First-principles data

1. IrAc2Te [R-3m]: r2SCAN+rVV10 reflectance (450 nm) 40 %, reflectance (550 nm) 31 %, reflectance (633 nm) 40 %, reflectance (650 nm) 40 %
2. LaAg5 [P6/mmm]: r2SCAN meta-GGA volume 22 Å³ per atom
3. K2ZrGeS5 [Cmc21]: r2SCAN+rVV10 hole mass (along a) 0.45 m_e, hole mass (along c) 8.5 m_e, hole mass (along b) 18 m_e
4. WFeLa3O6S3 [P63/m]: r2SCAN meta-GGA field gradient Vzz (La) -4.21 ×10²¹ V/m², field gradient's asymmetry (La) 0.42, quadrupole coupling size (La) 21.0 MHz, highest NQR line (La) 4.42 MHz, field gradient Vzz (Fe) -0.186 ×10²¹ V/m², field gradient's asymmetry (Fe) 0.00
5. In2Pd5Sb [I4/mmm]: r2SCAN meta-GGA unscreened plasma energy of free electrons 5.60 eV, least unscreened plasma energy over polarisations 4.65 eV, lowest plasmon 12.06 eV, plasmonic quality −ε1/ε2 at 633 nm 0.51, sunlight absorbed by an opaque piece 36 %, daylight through a 10 nm film 36 %
6. BiGa3Pt4Ca2 [P-4m2]: r2SCAN meta-GGA mean Bader basin volume (Ca) 13.8 Å³, mean Bader basin volume (Pt) 25.7 Å³, mean Bader basin volume (Ga) 15.0 Å³, mean Bader basin volume (Bi) 23.6 Å³
7. Ga4SiO8 [C2/m]: r2SCAN meta-GGA mean Bader charge (Ga) 1.99 e, mean Bader charge (Si) 3.31 e, mean Bader charge (O) -1.41 e
8. Ga4Cu3IrY2 [P-4m2], 193Ir Mössbauer effect: r2SCAN meta-GGA isomer shift against Ir metal (Ir) 0.25 mm/s
9. Li4CuO3 [Cc]: r2SCAN meta-GGA energy above hull 75 meV/atom, cohesive energy 3.98 eV/atom, density 2.98 g/cm³
10. CeAl4 [I4/mmm]: r2SCAN meta-GGA electrons per atom (filled shells, Ce 5d) 2.3, band centre from the Fermi level (filled shells, Ce 5d) -2.46 eV, electrons per atom (filled shells, Ce 4f) 1.2, band centre from the Fermi level (filled shells, Ce 4f) -0.53 eV, electrons per atom (filled shells, Al 3p) 2.1, band centre from the Fermi level (filled shells, Al 3p) -3.56 eV
11. ZnRh3Sc2 [P-3m1]: r2SCAN meta-GGA volume 15 Å³ per atom
12. TeAt3 [C2/m]: r2SCAN+rVV10 shifted to the HSE06 gap refractive index at long wavelengths 3.30, electronic permittivity 10.9, refractive index at 589 nm 6.17, birefringence at long wavelengths 1.464, birefringence at 589 nm 5.616, onset of direct absorption at 1 per μm 1.71 eV
13. Mo3ZrNa2O12 [C2/c]: r2SCAN meta-GGA electrons per atom (filled shells, Zr 4d) 1.7, band centre from the valence band top (filled shells, Zr 4d) -3.57 eV, electrons per atom (filled shells, Mo 4d) 3.4, band centre from the valence band top (filled shells, Mo 4d) -3.93 eV, electrons per atom (filled shells, O 2p) 4.8, band centre from the valence band top (filled shells, O 2p) -2.27 eV
14. NbBaF7 [P21/m]: r2SCAN meta-GGA electron density of states mass 19 m_e, effective density of conduction states at 300 K 2.1e+21 per cm³, distance to the next conduction band 0.00 eV, hole mass 8.9 m_e, hole density of states mass 8.0 m_e, effective density of valence states at 300 K 5.6e+20 per cm³
15. Zn4Mg4Ba5 [I4/m]: r2SCAN meta-GGA (remark: metallic, and in good metals electrons carry most of the heat) bulk over shear modulus 1.82, longitudinal sound speed 3.13 km/s, transverse sound speed 1.76 km/s, mean sound speed 1.96 km/s, Debye temperature 183 K, minimum lattice thermal conductivity 0.36 W/(m K)
16. Ta4AlP [P4/mcc]: r2SCAN meta-GGA interband ε2 (3 eV) 18, interband ε2 (5 eV) 11
17. Nb10Ge6N [P-31m]: r2SCAN meta-GGA unscreened plasma energy of free electrons 3.14 eV, least unscreened plasma energy over polarisations 2.94 eV, lowest plasmon 20.21 eV, plasmonic quality −ε1/ε2 at 633 nm 0.07, sunlight absorbed by an opaque piece 41 %, daylight through a 10 nm film 22 %
18. ZnPt3Sr2 [P63/mmc]: r2SCAN meta-GGA states at the Fermi level per eV per atom of its element (Sr 4d) 0.53, states at the Fermi level per eV per atom of its element (Pt 5d) 0.23, states at the Fermi level per eV per atom of its element (Zn 3d) 0.008
19. CoMgLa2 [P4/mmm]: r2SCAN meta-GGA width of hyperbolic range 0.00 eV, mean interband ε2 from 800 to 2500 nm 28
20. HgNaSb [P63mc]: r2SCAN+rVV10 reflectance (450 nm) 56 %, reflectance (550 nm) 52 %, reflectance (633 nm) 49 %, reflectance (650 nm) 48 %
21. ZnMnLa2N [P4/mmm]: r2SCAN meta-GGA largest spin moment within a sphere 2.92 μB
22. TiMnLi2Se4 [P2/m]: r2SCAN meta-GGA computed band gap 0.0 eV
23. RuLa3Si3 [C2/m], 99Ru Mössbauer effect: r2SCAN meta-GGA isomer shift against Ru metal (Ru) -0.31 mm/s, quadrupole coupling (Ru) -0.28 mm/s, field gradient Vzz (Ru) -3.59 ×10²¹ V/m², field gradient's asymmetry (Ru) 0.63
24. Ta2GeB [P63/mmc]: r2SCAN meta-GGA volume 15 Å³ per atom